Computed values

clean Ge(001)-2×1, reaction In (second layer) + Ge (top layer) → In (top layer) + Ge (second layer) (direct exchange between the top two layers; the two bonded atoms swap places directly, with no adatom or vacancy to help), 2.56 nm² cell; HSE06-D3(BJ)//r²SCAN+rVV10 (remark: not checked against measurements); reaction energy -0.54 eV; reaction energy (to the product, at the best site found) -0.64 eV
polar orthorhombic (Pca21) HfO2 with In on 6.25% of the cation sites and Nb on 6.25% of the cation sites, stress-free, one quasi-random Hf28In2Nb2O64 cell, uniform polarization reversal with oxygen crossing the cation planes, through Pbcm; r²SCAN+rVV10; volume per cation site (at the transition state) 32.32 Å³; computed band gap (at the transition state) 3.8 eV
cubic BAs [F-43m], bismuth on an arsenic site at a coherent twin boundary (CTB) on (111), rotational twin, defect charge q = 0; HSE06 on r²SCAN geometries (VASP) (remark: not checked against measurements); segregation energy (on the site nearest the fault plane, negative if bound) -0.096 eV
monoclinic HfO2 [P21/c], vacancy of O, charge -1, spin 1/2, on the O site with 4 Hf at a mean 2.20 Å, about C1 symmetry, nucleus: Hf with 6 O at 2.05 to 2.25 Å, 3.39 Å from the atom with the most spin; DD-PBE0 on HSE06 geometries (remark: hardly checked against measurements for such a metal; the orbital term is left out, and may be large; the isotropic part lacks core polarization); isotropic ¹⁷⁷Hf hyperfine coupling a 47.9 MHz; axial ¹⁷⁷Hf hyperfine coupling b (A∥ = a + 2b) 4.43 MHz
perovskite SrTiO3 with 1 Na for Sr and 1 F for O in 8 formula units, lowest arrangement found, stress-free, space group Cm; DD-PBE0 on r²SCAN+rVV10 geometries (remark: not checked against measurements); computed band gap 3.6 eV
gaseous Ti(OtBu)2⁻, doublet, anion of: bis(tert-butoxo)titanium; ωB97X-D3(BJ); Hirshfeld charge on the Ti atom -0.12 e; Hirshfeld charge on each tert-butoxo ligand -0.44 e; Hirshfeld spin population on the Ti atom 1.03; Hirshfeld spin population on each tert-butoxo ligand -0.02
hydroxylated (0001) surface of α-Al2O3 with a bridging OH density of 15.3 nm⁻², surface O atom (bonded to Al, and to Mo of the adsorbate; 0.6 Å above the adsorbate-free surface's top heavy atom) beside the adsorbed product of the step O-H* + MoCl5 → O-MoCl4* + HCl, surface coverage 0.73 nm⁻²; r²SCAN ΔSCF on r²SCAN+rVV10 geometries (remark: its lab check passed, but had no case like this; the product may have lower forms); core-level O 1s binding energy (from the vacuum level of the adsorbate-free surface, calibrated to one measured line) 536.04 eV; core-level O 1s binding-energy shift (relative to the substrate's own line) 1.80 eV; initial-state part of the O 1s shift (relative to the substrate's own line) 2.85 eV; final-state (screening) part of the O 1s shift (relative to the substrate's own line) -1.05 eV
gas-phase dissociation PbMe2⁻ → PbMe⁻ + CH3; ωB97M-V//ωB97X-D3(BJ) (remark: not checked against measurements); dissociation energy at 0 K 1.94 eV
a-In-Ga-O (cation ratio In:Ga = 1:1), Ga atom (bonded to 4 O; 3.56 Å from the defect) at interstitial H (charge -1; as a hydroxyl; nearest metals In at 2.7 Å, In at 2.7 Å, Ga at 2.9 Å, In at 3.0 Å and In at 3.0 Å); HSE06 on r²SCAN geometries (remark: such values missed their lab check; a learned potential made the glass; metals trap two of the electrons, and in HSE06 such forms are almost never as stable as charge +1); quadrupole coupling C_Q of ⁷¹Ga -16.0 MHz
alpha-GaN, complex formed by the Ga vacancy and F at an interstitial site, charge -1, spin 1/2, about C1 symmetry, nucleus: Ga with 4 N at 1.93 to 1.95 Å, 1.93 Å from the atom with the most spin; DD-PBE0 on HSE06 geometries (remark: the sign means little, as η is near 1); quadrupole coupling eQVzz/h of ⁶⁹Ga 10.4 MHz
gas-phase DI channel e⁻ + TaCl2Br → 2e⁻ + TaClBr⁺ + Cl; CCSD(T)//ωB97X-D3(BJ) (remark: not checked against measurements; a ground state's spin is unsure); thermochemical threshold energy at 0 K 12.40 eV
amorphous 1:3:6 indium-gallium-zinc oxide, O atom (of those within 4 Å) whose 1s level changes most at an O vacancy (charge +2); LAK with a full core hole on r²SCAN geometries (remark: such values missed their lab check; a learned potential made the glass; some sites aren't minima in HSE06; some sites include a lasting rearrangement of the glass); shift of the onset of the O K-edge absorption (relative to the same atom without the defect, mean over the 3 sites where it's bonded to 2 Ga and 1 Zn) -0.25 eV; shift of the onset of the O K-edge absorption (relative to the same atom without the defect, mean over the 3 sites where it's bonded to 1 In, 1 Ga and 1 Zn) -0.22 eV; shift of the onset of the O K-edge absorption (relative to the same atom without the defect, mean over the 4 sites where it's bonded to 1 In, 1 Ga and 2 Zn) -0.09 eV; shift of the centroid of the O K-edge absorption (relative to the same atom without the defect, mean over 17 sites) -0.03 eV; shift of the centroid of the O K-edge absorption (relative to the same atom without the defect, lowest of 17 sites) -0.49 eV; shift of the centroid of the O K-edge absorption (relative to the same atom without the defect, highest of 17 sites) 0.31 eV
reaction Mo(CH2CHCH2)Cp(CO)2* → Mo(CH2CHCH2)(CO)2* + (Cp)* on Mo(110); r²SCAN+rVV10//rev-vdW-DF2 (remark: this method puts whole depositions too far uphill); reaction energy (each species adsorbed separately) -0.66 eV
orthorhombic Ni2Sc3Si3 [Cmcm], structure optimized with r2SCAN, axes chosen so that c > b > a; GGA-PBEsol; product ρλ of resistivity and mean free path (constant mean free path, along a) 22.0 ×10⁻¹⁶ Ω m²; product ρλ of resistivity and mean free path (constant mean free path, along b) 23.0 ×10⁻¹⁶ Ω m²; product ρλ of resistivity and mean free path (constant mean free path, along c) 39.3 ×10⁻¹⁶ Ω m²; product ρλ of resistivity and mean free path (constant mean free path, from the conductivity's mean over directions) 26.2 ×10⁻¹⁶ Ω m²
a shorted capacitor of polar (Pca21) Hf0.5Zr0.5O2 (111) between Pt(111) electrodes, 6 cation planes thick, ordered alloy, fcc Pt strained to fit the film, abrupt single-domain model, polarization counted from cubic fluorite, polarized from bottom to top, with one O vacancy in the outermost layer at the bottom interface, one per 45 Å², neutral cell, planes counted from the interface that the polarization points away from; r²SCAN+rVV10 (remark: not checked against measurements; an electrode reconstructed); mean cation Bader charge in cation plane 1 2.58 e; mean cation Bader charge in cation plane 2 2.67 e; mean cation Bader charge in cation plane 3 2.67 e; mean cation Bader charge in cation plane 4 2.67 e; mean cation Bader charge in cation plane 5 2.67 e; mean cation Bader charge in cation plane 6 2.58 e
tetragonal Hf0.5Zr0.5O2:Gd,Ta (P42/nmc, 6.25% Gd and 6.25% Ta relative to all cations), stress-free, Hf14Zr14Gd2Ta2O64 SQS supercell, one configuration; r²SCAN (remark: not checked against measurements; the tetragonal cell has distorted in this method); shortest edge of the pseudocubic cell 5.099 Å; middle edge of the pseudocubic cell 5.100 Å; longest edge of the pseudocubic cell 5.258 Å
underdense amorphous InGaZnO4 of density 4.75 g/cm³, Zn atom (neighbours O at 1.89, 1.93 and 2.01 Å; H at 1.72 Å; nearest metal Ga at 2.90 Å; 1.72 Å from the defect) at interstitial H (charge -1; as H on metal; nearest metals Zn at 1.7 Å, In at 2.2 Å, In at 2.2 Å, Ga at 2.9 Å and In at 3.3 Å); HSE06 on r²SCAN geometries (remark: such values missed their lab check; a learned potential made the glass; usually not the lowest form at this charge; includes a lasting rearrangement of the glass); quadrupole coupling C_Q of ⁶⁷Zn -18.9 MHz; field-gradient asymmetry η 0.46
OH-terminated amorphous SiO2 (4.1 OH nm⁻²), Si atom (in a molecule with no bond to the surface; bonded to 2 H and 2 N) of intact adsorbed SiH2(NHtBu)2, surface coverage 0.69 nm⁻²; HSE06 ΔSCF on r²SCAN+rVV10 geometries (remark: its lab check passed, but had no case like this; one small patch, and a learned potential made the glass; the surface is metastable, as it has a lower form); core-level Si 2p3/2 binding energy (from the vacuum level of the adsorbate-free surface, calibrated to one measured line) 106.45 eV; core-level Si 2p3/2 binding-energy shift (relative to the substrate's own line) -2.46 eV
isolated neutral Nb–Hg diatomic system, lowest state found, head-on (180° c.m. scattering), c.m. energies; scalar-relativistic r²SCAN (remark: not checked against measurements); distance of closest approach (at 1000 eV) 0.735 Å; distance of closest approach (at 3000 eV) 0.536 Å
reaction of adsorbed H2O with adsorbed O to give 2 adsorbed OH on Cu(111); optB88-vdW//rev-vdW-DF2 (remark: the same calculation in rev-vdW-DF2 missed its lab check; a lower minimum lies just before the saddle; the top lies below the separated reactants or products); activation barrier from the separately adsorbed reactants -0.06 eV
Ru (0001), bare, trimethylaluminium adsorbed on a full inhibitor layer of (dimethylamino)trimethylsilane (bound by SiMe3(NMe2) → SiC5H14N* + ½ H2; 1.9 per nm²), 10 Pa gas pressure, 1.57 nm² cell; transition-state theory on r²SCAN+rVV10 (remark: not checked against measurements; the inhibitors move aside, over an unknown barrier; with estimated vibrations); log10 of the equilibrium fractional coverage by the intact molecule, ignoring reactions (250 °C) -6.4
initially bare Si0.5Ge0.5(100), with buckled dimers (p(2×2)), after adsorbing 9.8 Br per nm², simulation cell with a 1.23 nm² cross-section parallel to the surface; rev-vdW-DF2//r²SCAN+rVV10 (remark: a rebuilt layer, which a real surface needn't reach; one random arrangement of the alloy; r2SCAN+rVV10 missed its lab check on level shifts); shift of the vacuum level from the unmodified surface (against the potential deep in the slab) 0.22 eV
the aqueous cleavage of the Si-O bond of Si(CH(CH3)2)(OH)2-OSiH3 (a cluster model of a low-k film or a silane's monolayer) by OH⁻, 3 further explicit waters, etchant at 1 mol/L, associative path; r²SCAN-D4/SMD//B3LYP-D4 (remark: this method missed its lab check); Gibbs energy barrier at 25 °C (largest rise from the reactants or any minimum reached first) 60.6 kJ/mol; log10 of the Eyring rate per bond in s⁻¹ (25 °C, 1 mol/L of etchant) 2.2
single Ni adatom on monolayer h-BN, before reaction with the surface; r²SCAN+rVV10 (remark: this method missed its lab check); binding energy against the free atom (positive if bound) 0.66 eV